First-principles data

Q: What does PBEsol ΔSCF on r2SCAN+rVV10 geometries give for a surface N atom (bonded to 2 Si, and to C of the adsorbate; 2.5 Å below the adsorbate-free surface's top heavy atom) beside reacted C2H4 (inserted into a surface Si-N bond) on a-Si3N4 with 4.3 NH2/nm² and 4.3 NH/nm² (adsorption density 0.86 nm⁻²) (remark: its lab check passed, but had no case like this; one small patch, and a learned potential made the glass; the surface is metastable, as it has a lower form; other products may be lower)?
A: The core-level N 1s binding energy (from the vacuum level of the adsorbate-free surface, calibrated to one measured line) is 401.45 eV and the core-level N 1s binding-energy shift (relative to the substrate's own line) is 0.29 eV.

Task: estimate the r2SCAN ΔSCF on r2SCAN+rVV10 geometries result for an N atom (in C12H33N4Ti; bonded to H, 2 C and Ti) of reacted Ti(NEtMe)4 (turned into C12H33N4Ti (with H from the slab, on O)) on α-cristobalite SiO2(101) slab with single (Q3) silanols at a coverage of 4.9 nm⁻² (adsorption density 0.61 nm⁻²) (remark: its lab check passed, but had no case like this; other products may be lower).
Answer: core-level N 1s binding energy (from the vacuum level of the adsorbate-free surface, calibrated to one measured line) 405.14 eV